First-principles data

- hexagonal copper(I) fluoride (CuF) [#186]: AM05 (remark: doubtful: it includes the strain energy of another functional's geometry) energy relative to the I4/mmm structure -82.01 meV/atom
- trigonal SnHfS$_{4}$ [#164]: PET-OMAD-S+D3(BJ) (machine-learned potential) (remark: without LO-TO splitting) highest zone-center phonon frequency 358 cm⁻¹